DFT results

Q: What does HSE give for As on C's site in B4C in Cm (on the 2a site with 6 B neighbours at a mean 1.74 Å)?
A: The distance between As and its nearest neighbor B in the +1 charge state is 1.87 angstrom, the distance of the As atom from the lattice site, charge +1 is 0.18 angstrom, the distance between As and its nearest neighbor B in the -1 charge state is 1.91 angstrom and the distance of the As atom from the lattice site, charge -1 is 0.29 angstrom.